formula	space group	system	functional	remark	result
hexagonal Ga₄Se₃S	No. 186	+2.4% uniaxial strain along [1-100], other dimensions held	r2SCAN+D3(BJ)	-	average nearest-neighbor distance ⟨dNN⟩ 2.426 Å; shortest bond length from Se to its first coordination sphere 2.452 Å; longest Se–X distance (X = first-shell neighbor) 2.469 Å
C5H12O4	I-4	-	DFT-HSE06	-	conduction-band effective mass 0.81 mₑ
Ni2ZrTi	C2/m	at 2.5 GPa	DFT (LDA)	-	density of states within about 0.2 eV of the Fermi energy 0.658 states/eV per atom
tetragonal Sc₃B₂N₅	No. 119	-	PET-MAD-S 1.6 (machine-learned potential)	-	mean atomic volume 10.5 A^3/atom
CsCl-type PdAl	-	-1% uniaxial strain along [111]	DFT-HSE06	-	calculated band gap 0.00 eV
tetragonal AgCa₂GaTe₄	No. 121	-	DFT-HSE06	-	calculated band gap 2.10 eV
pyrochlore Bi₂Ir₂O₇	-	-0.8% uniaxial strain along [111]	DFT-PBEsol	-	mean atomic volume 12.5 A^3/atom
hexagonal PtNi₃SiGe	No. 187	-	DFT-r2SCAN	doubtful: two programs disagree under PBEsol	extinction coefficient k at 589 nm 2.622; extinction coefficient k at 193 nm 1.963
Zn2Si2P3As	C2	-	DFT-HSE06	-	conduction-band effective mass 0.33 mₑ
monoclinic Mg₄SSeTe₂	No. 12	-	DFT-r2SCAN	-	hole eff. mass (directional harmonic avg.) 0.345 mₑ
trigonal NaMgAsI₆	No. 149	-	DD-r2SCANH	-	calculated minimum direct band gap 3.405 eV
cubic La₃Ag₃Sb₄	No. 220	-	DFT-PBEsol	-	calculated band gap 0.48 eV